Calculated properties

Yb3InN [Pm-3m, cubic] | r2SCAN meta-GGA | computed bandgap: 0.00 eV